| formula | case | theory | remark | result |
|---|---|---|---|---|
| hydroxylated wurtzite ZnO(10-10) with 3.0 on-top OH, 3.0 μ-OH and 3.0 H2O per square nanometre | F atom (in F6Mo; bonded to Mo; one of 3 alike) of reacted MoF6 (turned into F6MoO (with O from the slab, on Zn)), coverage 0.75 per nm² | PBEsol ΔSCF on r²SCAN+rVV10 geometries | not checked against measurements; other products may be lower | F 1s XPS chemical shift referenced to the F atom bonded to Mo in the free MoF6 molecule -3.94 eV |
| Si3H8 adsorbed on Si-terminated RhSi(011) (MnP type, axes b < a < c) carrying 8.8 preadsorbed Cl per nm² | 1.58 nm² cell | optB88-vdW//rev-vdW-DF2 | the same calculation in rev-vdW-DF2 missed its lab check on clean surfaces; an adsorbed state may be short-lived; it may split as it lands | change in E_ads with respect to the pristine surface (positive = less strongly bound) 0.32 eV |